* GaAs/GaP0.9375Sb0.0625 on GaAs(001): HSE06 with spin–orbit coupling electron barrier from the first layer into the second layer 0.075 eV, hole barrier from the first layer into the second layer 0.146 eV, calculated energy gap of the first layer 1.304 eV, calculated energy gap of the second layer 1.526 eV
* NaNb0.5Ta0.5O3/K0.5Na0.5Ta0.75Nb0.25O3 heterojunction grown on SrTiO3(001): a dielectric-dependent hybrid with spin–orbit coupling (remark: this method failed a lab check: barrier for electrons) electron barrier from the first layer into the second layer -0.081 eV
* In0.0625Al0.5Ga0.4375Sb/InAs heterojunction grown on InAs(001): HSE06 with spin–orbit coupling electron barrier from the first layer into the second layer -1.300 eV, hole barrier from the first layer into the second layer 0.449 eV, calculated energy gap of the first layer 1.151 eV, calculated energy gap of the second layer 0.300 eV
* Si0.53125Ge0.40625Sn0.0625/Si on Si(001): HSE06 with spin–orbit coupling electron barrier from the first layer into the second layer -0.127 eV, hole barrier from the first layer into the second layer 0.631 eV, calculated energy gap of the first layer 0.619 eV, calculated energy gap of the second layer 1.123 eV
* In0.8125Ga0.1875As0.4375Sb0.5625/AlSb heterojunction grown on In0.875Ga0.125As(001): HSE06 with spin–orbit coupling electron barrier from the first layer into the second layer 0.917 eV, hole barrier from the first layer into the second layer 0.301 eV, calculated energy gap of the first layer 0.113 eV, calculated energy gap of the second layer 1.331 eV
* Ga0.25Al0.75As/Ga0.6875Al0.3125As heterojunction grown on GaAs(001): HSE06 with spin–orbit coupling electron barrier from the first layer into the second layer 0.012 eV, hole barrier from the first layer into the second layer -0.255 eV, calculated energy gap of the first layer 1.961 eV, calculated energy gap of the second layer 1.718 eV
* In0.3125Al0.6875As0.9375Sb0.0625/AlSb0.375As0.625 heterojunction grown on GaAs0.875Sb0.125(001): HSE06 with spin–orbit coupling electron barrier from the first layer into the second layer -0.121 eV, hole barrier from the first layer into the second layer -0.244 eV, calculated energy gap of the first layer 1.712 eV, calculated energy gap of the second layer 1.347 eV
* Ga0.0625In0.9375P/Ga0.625In0.375As heterojunction grown on InP(001): HSE06 with spin–orbit coupling electron barrier from the first layer into the second layer -0.299 eV, hole barrier from the first layer into the second layer -0.464 eV, calculated energy gap of the first layer 1.365 eV, calculated energy gap of the second layer 0.602 eV